With r2SCAN+rVV10, we obtain for a Cl atom (in ClMoO2; bonded to Mo) of the adsorbed product of the step C-H* + MoO2Cl2 → C-MoO2Cl* + HCl on diamond(111), with one H on each top C atom (coverage 1.14 per nm²) (remark: the product may have lower forms) a bond length Cl-Mo of 2.29 Å and a height above the adsorbate-free surface's top heavy atom of 3.4 Å.